According to rev-vdW-DF2 with HSE06 band edges, a N interstitial defect (N(i)) in GaInO4Zn in R3m, rhombohedral (Δμ_i = 0 for all elements, relative to the elemental phases) (remark: a lower state may be missing; not checked against measurements) has a defect formation enthalpy with the Fermi energy at midgap of 3.72 eV and a stable charge state q at midgap E_F of 1 e.
At the HSE06 ΔSCF on r²SCAN+rVV10 geometries level, a surface O atom (bonded to H and Si, and to Hf of the adsorbate; donating an H bond to O; 0.1 Å above the adsorbate-free surface's top heavy atom; one of 2 alike) beside intact adsorbed HfCl4 on α-quartz SiO2(0001) with a geminal silanol density of 9.7 nm⁻² (surface coverage 0.70 nm⁻²) (remark: its lab check passed, but had no case like this) shows an O 1s core ionization energy (relative to the vacuum level of the surface with no adsorbate, calibrated using one experimental peak) of 538.99 eV and an O 1s CLS relative to the substrate component of 1.00 eV.